First-principles data

According to derived from HSE06, and from the study of doping limits (r2SCAN+rVV10, against HSE06's band edges), Ga2LiMg4NaTe8 (P-42m, No. 111) has an energy difference between the n-type and p-type doping limits of 0.64 eV.

At the HSE06 level, Ag4LiS10Tl5 (Pc, No. 7) shows a computed band gap of 0.80 eV.

According to r2SCAN+rVV10, As3BiO6 (P2_12_12_1, No. 19) has a density of 5.66 g/cm3, a signed distance to the hull of all other phases (positive above) of 52 meV per atom and a cohesive energy per atom of 4.18 eV/atom.

At the HSE06 level, Ga4GeMgP6 (C222, No. 21) shows a computed min. direct gap of 1.95 eV and a computed Eg (with SOC) of 1.90 eV.

At the r2SCAN level, AgGaHg2S4 (I-42m, No. 121) shows a shallow-donor binding energy in the hydrogenic effective-mass approximation of 4.1 meV, an orbit radius of a donor electron in the hydrogenic model of 101.1 Å and a static relative permittivity εr screening a point charge of 17.5.

At the PBEsol level, C2PtTi3 (P6_3/mmc, No. 194) shows a cell volume per atom of 11.9 Å^3/atom.

At the r2SCAN level, the (102) surface of LiAc2AgO4 (P-1) shows a surface energy σ of 0.72 J m-2.

At the r2SCAN level, Ag2PdPt (R-3m, No. 166) shows a ΔHf of -0.08 eV/atom.

At the HSE06 level, CmGa15As16 (I-43m, No. 217) shows a computed band gap of 1.27 eV.

According to r2SCAN+rVV10, a (100)-oriented surface of Rh3SbTe2 (Cmcm, No. 63) has a work function Φ of 4.74 eV.

At the HSE06 level, Cu2Se3SnTeZn (Cm, No. 8) shows a computed min. direct gap of 0.53 eV and a computed Eg (with SOC) of 0.44 eV.

According to r2SCAN+rVV10, BiSc8Te7 (P-6m2, No. 187) (spin-restricted) has a density of 5.90 g/cm3, a cohesive energy per atom of 4.64 eV/atom and a total DOS at the Fermi energy of 0.574 per eV per atom.